Computed values

* MoClBr⁻ formation by electron attachment to gas-phase MoOClBr with loss of a neutral oxygen atom: CCSD(T)//ωB97X-D3(BJ) (remark: not checked against measurements; a large triples correction) thermochemical threshold Eth(0 K) 4.22 eV
* unimolecular decomposition Ru(CO)3(PF3)⁻ → CO + Ru(CO)2(PF3)⁻ in vacuum: ωB97M-V//ωB97X-D3(BJ) (remark: not checked against measurements) 0 K dissociation energy 1.77 eV
* P2 adsorbed on Si-terminated Mo3Si(110): rev-vdW-DF2 (remark: a bond is so stretched that an adsorbate may be little more than its pieces) shortest interfacial P–Si bond, adsorbate P to surface Si 2.29 Å, shortest interfacial P–Mo bond, adsorbate P to surface Mo 2.48 Å
* amorphous In-Ga-Zn oxide (In:Ga:Zn = 3:1:2), O atom (bonded to 2 In and 2 Zn at 1.94 to 2.32 Å), defect-free, quenched sample 7: DFT (r2SCAN) (remark: such values missed their lab check; a learned potential made the glass) ¹⁷O C_Q 2.72 MHz, EFG asymmetry parameter η 0.69
* formation of Ti(SiH2F)F3 from TiF4 and SiH2 via gas-phase insertion: CCSD(T)//ωB97X-D3(BJ) (remark: the same calculation in ωB97M-V missed its lab check on transition metals' reaction enthalpies) enthalpy of reaction at 298 K -148.4 kJ mol⁻¹
* clean tungsten (110) surface, reaction [C3H8N]* + Hf(NMe2)4 → NMe2* + [C3H8N]Hf(NMe2)3* (Hf(NMe2)4 = tetrakis(dimethylamido)hafnium) at a full inhibitor layer of trimethylamine (bound by NMe3 → C3H8N* + ½ H2; 3.4 per nm²), less one molecule per cell,, 1.48 nm² supercell: rev-vdW-DF2//r2SCAN+rVV10 (remark: not checked against measurements; an unconfirmed saddle) transition-state energy referenced to the reactants at infinite separation 1.24 eV, activation energy Ea referenced to the adsorbed state 1.97 eV
* O substituting for N in a stack of amorphous HfO2 sandwiched between TiN(111) electrodes, with 5.2 nm⁻² of excess O, electrode site coordinated to 6 Ti, 1.1 Å in from interface 1, density per area 8.6×10¹³ cm⁻²: DFT (PBEsol) (remark: one site in one model; not checked against measurements) formation energy with EF at the electrode Fermi level, relative to O2 and N2 molecules -1.17 eV
* surface-bound Al(C2H5)Br on aluminum-terminated Al3Ti(110): rev-vdW-DF2 total net Bader charge summed over the adsorbate atoms -0.54 e, Δφ on adsorption at 1.4 nm² per adsorbate 0.09 eV, highest adsorbate normal-mode frequency (harmonic approximation) 2981 cm-1
* amorphous In-Ga-Zn oxide (In:Ga:Zn = 5:1:6), In atom (with a share of the trapped electrons; neighbours O at 2.10, 2.21, 2.26 and 2.60 Å; nearest metal In at 2.86 Å; 4.55 Å from the defect) at interstitial H (charge -1; as a hydroxyl; nearest metals Zn at 2.4 Å, Zn at 2.5 Å, In at 2.6 Å, In at 2.6 Å and In at 3.1 Å): DFT (r2SCAN) (remark: a learned potential made the glass; it may ionize in a larger cell; metals trap two of the electrons, and in HSE06 such forms are almost never as stable as charge +1; includes a lasting rearrangement of the glass) change in s-orbital occupation in the atomic sphere relative to the same atom in the defect-free structure 0.17
* the gas-phase dissociative electron attachment e⁻ + Zn(OH)(hfac) → Zn(OH)⁻ + hfac, hfac: hexafluoroacetylacetonato: ωB97M-V//ωB97X-D3(BJ) (remark: not checked against measurements) thermochemical threshold Eth(0 K) 2.70 eV
* a free-standing (011) film of 8 cation layers cut from monoclinic (P21/c) ZrO2, at +1.5% biaxial strain, bare: one-shot HSE06 on r2SCAN+rVV10 orbitals and geometries (remark: not checked against measurements; the k-mesh can miss a band edge) Eea relative to the bulk conduction-band edge (mean of both sides) 1.60 eV
* bare NiAl (110) substrate, surface Ni atom (bonded to 6 Al and 4 Ni, and to Zr of the adsorbate; 0.1 Å below the adsorbate-free surface's top heavy atom) beside intact adsorbed Zr(NMe2)4, coverage 1.08 × 10¹⁴ cm⁻²: PBEsol ΔSCF on r2SCAN+rVV10 geometries (remark: its lab check passed, but had no case like this) Ni 2p3/2 binding energy (referenced to the Fermi level, calibrated to one measured line) 852.96 eV, Ni 2p3/2 BE shift from the substrate signal 0.09 eV
* amorphous In-Zn oxide (In:Zn = 1:2), O atom (neighbours Zn at 2.00 Å (which has 4 O), Zn at 2.10 Å (4 O), In at 2.13 Å (5 O), In at 2.24 Å (6 O); 2.61 Å from the defect) at interstitial H (charge 0; as H on metal; nearest metals Zn at 1.7 Å, Zn at 1.8 Å, Zn at 2.5 Å, Zn at 3.1 Å and In at 3.3 Å): LAK on r2SCAN geometries (remark: a learned potential made the glass; the structure isn't a minimum in HSE06; this form is never the stable one in HSE06) ¹⁷O isotropic hyperfine coupling constant -16.8 MHz, oxygen-17 principal hyperfine parameter A of smallest magnitude -5.0 MHz, ¹⁷O HFC tensor principal value of intermediate magnitude -5.2 MHz, ¹⁷O hyperfine coupling Azz (largest-magnitude principal value) -40.3 MHz
* a-Si3N4 with 4.3 NH2/nm² and 4.3 NH/nm², reaction N-H* + AlHMe2 → N-AlHMe* + CH4 (AlHMe2 = hydridodimethylaluminium), A = 1.16 nm², P = 10 Pa: transition-state theory on HSE06-D3(BJ)//r2SCAN+rVV10 (remark: r2SCAN+rVV10 missed its lab check on sticking probabilities; a higher saddle may lie on the way; its edge-sharing tetrahedra may be unusually reactive; one patch of a glass that a learned potential made; the slab has a lower form; with estimated vibrations) log10 of the net rate per site in s⁻¹ at 150 °C, ignoring competing reactions -0.7, log10 of the net rate per site in s⁻¹ at 250 °C, ignoring competing reactions 1.9, log10 of the net rate per site in s⁻¹ at 350 °C, ignoring competing reactions 3.5, log10 of the net rate per site in s⁻¹ at 450 °C, ignoring competing reactions 3.5
* rock-salt TiC (Fm-3m), F migration by the interstitial mechanism, path: the lowest for long-range travel: DFT (PBEsol) (remark: a rival form or path lies close; not checked against measurements) ΔVm (> 0 if the migration barrier rises under compression) 2.8 Å3, lowest slope of migration energy vs. tensile biaxial strain in the (001) plane among hop orientations -243 meV/%, highest slope of migration energy vs. tensile biaxial strain in the (001) plane among hop orientations 11 meV/%, lowest (signed) strain coefficient of the migration energy among orientations, under uniaxial tension along [100] -99 meV/%, largest (most positive) strain coefficient of the migration energy among orientations, under uniaxial tension along [100] 109 meV/%
* c-In2O3, substitutional Mg impurity at the In site (Mg_In), charge +1, spin 1, on the In site with 6 O at a mean 2.19 Å, about C1 symmetry, nucleus: O with 1 Mg at 2.06 Å and 2 In at 2.26 to 2.28 Å, 3.08 Å from the atom with the most spin: hybrid DFT (HSE06) (remark: a lower, rearranged state exists) p contribution to the site's PAW-sphere spin magnetisation 0.575 electrons
* N2H4 adsorbed on α-cristobalite SiO2(101) with 2.4 –OSi(CH3)3 and 2.4 –OH per nm², molecularly adsorbed at 0.61 per nm²: r2SCAN+rVV10 (remark: one of several forms of this termination) distortion energy of the surface on adsorption 0.23 eV, distortion energy of the adsorbate, E_dist,ads 0.01 eV, interaction energy between the deformed adsorbate and the deformed surface -1.14 eV, nonlocal correlation contribution to the adsorption energy (dispersion) -0.24 eV, adsorption-induced change in zero-point energy 0.08 eV, harmonic wavenumber of the highest-frequency adsorbate mode 3532 cm-1
* isolated neutral Ir–Au atom pair, lowest potential curve found, separated-atom asymptote set to zero: scalar-relativistic MP2 (remark: not checked against measurements) energy relative to the separated atoms at R = 0.45 Å 7968.3 eV, energy relative to the separated atoms at R = 1 Å 333.4 eV, energy relative to the separated atoms at R = 1.1 Å 207.3 eV
* InP (F-43m, cubic), compression ∥ [110], all other σij = 0: DFT (r2SCAN) (remark: past the first instability in r2SCAN) E_strain at 14% compressive strain 182.8 meV per atom, E_strain at 16% compressive strain 247.3 meV per atom, E_strain at 18% compressive strain 323.4 meV per atom, E_strain at 19% compressive strain 367.0 meV per atom, E_strain at 20% compressive strain 407.0 meV per atom, E_strain at 20.5% compressive strain 427.4 meV per atom
* OH adsorbed on bare Si0.5Ge0.5(100), with buckled dimers (p(2×2)), coverage 0.82 per nm², intact: rev-vdW-DF2//r2SCAN+rVV10 (remark: the same calculation in r2SCAN+rVV10 missed its lab check; one random arrangement of the alloy) adsorption energy E_ads (negative = exothermic) -4.23 eV
* dissociation of gaseous TiHF⁺ into TiH and F⁺: ωB97M-V//ωB97X-D3(BJ) (remark: not checked against measurements) 0 K dissociation energy 16.15 eV
* bare Cu(111) substrate, ordered monolayer of the thiol C12H26S (R-SH → RS* + ½ H2, R = dodecyl), coverage 3.64 molecules nm⁻², 1 per surface cell: rev-vdW-DF2 (remark: this kind of calculation missed its lab check; without the metal adatoms that real thiolates bind; such changes were mostly too negative) work function difference (coated minus uncoated) -1.01 eV
* anion dissociation (MoCl3Br⁻ → MoCl3⁻ + Br, gas phase): ωB97M-V//ωB97X-D3(BJ) (remark: not checked against measurements) 0 K dissociation energy 3.05 eV
* gas-phase electron-impact dissociative ionization NbF + e⁻ → F⁺ + Nb + 2e⁻: ωB97M-V//ωB97X-D3(BJ) (remark: not checked against measurements) thermochemical threshold Eth(0 K) 23.31 eV
* threefold-coordinated Si atom bonded to two Si and one O, close to the HfSiO4/Si(001) interface, 0.6 Å into the Si from interface 2, the lower (001) face of Si against HfSiO4, total charge 0, reaction: Si• + HF → Si-F + H: r2SCAN + transition-state theory with a kT/h prefactor (remark: one path at one site in one model; the released atom ends up bonded, not free; not checked against measurements) log10 of the forward rate constant (s⁻¹) from the ZPE-corrected barrier at 125 °C -0.3, log10 of the forward rate constant (s⁻¹) from the ZPE-corrected barrier at 400 °C 5.3, log10 kr (s⁻¹, ZPE-corrected, T = 125 °C) -10.8, log10 kr (s⁻¹, ZPE-corrected, T = 400 °C) -0.9
* bare Si(100), with buckled dimers (p(2×2)), C atom (in C2H6Al; bonded to 3 H and Al; one of 2 alike) of reacted AlMe3 (split into C2H6Al (on Si) and CH3 (on Si)), coverage 0.85 per nm²: PBEsol ΔSCF on r2SCAN+rVV10 geometries (remark: its lab check passed, but had no case like this; other products may be lower) binding energy Eb of the carbon 1s level with respect to the vacuum level of the surface without adsorbates (calibrated to one measured line) 288.15 eV
* Ca-substituted perovskite SrTiO3 (6 Ca on Sr sites per 8 formula units), P42mc, one SQS, σij = 0: DFT (PBEsol) (remark: not checked against measurements) lowest Γ-point optical phonon frequency (40-atom cell, no LO-TO splitting) 81 cm-1, frequency of the highest zone-center optical mode (40 atoms per cell, no LO/TO splitting) 809 cm-1
* single Hf atom on free-standing monolayer 1H-WS2 with one S of the top layer substituted by O: r2SCAN+rVV10 (remark: this method missed its lab check; a lower state that displaces an atom of the sheet isn't counted) E_bind at the most favourable binding site, free-atom reference, positive when bound 3.69 eV, relative energy of the deepest site (zero: Hf atom in its bulk) 2.99 eV, energy at the most stable site relative to an adatom on the pristine sheet -1.52 eV
* *CH2CC + *O → *CHCC + *OH on Ir(211): optB88-vdW//rev-vdW-DF2 (remark: not checked against measurements) ΔE of reaction with adsorbates at infinite separation 0.67 eV
* Pca2_1 HfO2 (101) slab in vacuum (8 cation layers), polar axis: c, surface substitution: one O by 2 F, substitutions per face: 2, cell area: 36 Å²: r2SCAN+rVV10 (remark: not checked against measurements; it may have no barrier to the lower form; only metastable) average metal–oxygen bond distance for O bonded to 3 cations at the positively poled surface 2.08 Å, mean Bader charge of 3-coordinate oxygen at the positively polarised face -1.28 e
* gas-phase reaction SiHCl3 + HCOOH → SiHCl2OCHO + HCl: transition-state theory with Eckart tunneling on r2SCAN-D4//ωB97X-D3(BJ) (remark: the same calculation in ωB97M-V missed its lab check on rates) log10 k at 100 °C (high-pressure limit, k in cm³ molecule⁻¹ s⁻¹) -23.4, log10 k at 200 °C (high-pressure limit, k in cm³ molecule⁻¹ s⁻¹) -21.6, log10 k at 300 °C (high-pressure limit, k in cm³ molecule⁻¹ s⁻¹) -20.4, log10 k at 400 °C (high-pressure limit, k in cm³ molecule⁻¹ s⁻¹) -19.5
* neutral Si–N hydrolysis of Si(NH2)(OH)2-NHSiH3 (Si3N4 cluster model) in water, +3 explicit H2O, pure H2O, associative: DLPNO-CCSD(T)/CBS//B3LYP-D4 plus ωB97M-V/SMD solvation (remark: this method missed its lab check; ωB97M-V's Si-N barriers are far below those from measured etch rates) ΔG‡(25 °C, largest rise from reactants or any earlier minimum) 62.2 kJ mol⁻¹, per-bond log10 TST rate (rate in s⁻¹) in water alone at T = 25 °C 1.9